SF$_{4}$ on Si(100)-(2×1) with each dimer atom capped by a single H, coverage 0.85 per nm², reacted: split into SF2 (on Si) and 2 × F (on Si), 2 S-F bonds opened
functional: ωB97M-V//r2SCAN+rVV10
remark: not checked against measurements; other products may be lower
reactive adsorption energy E$_{ads}$ vs. gas-phase adsorbate (more negative = stronger binding): -2.84 eV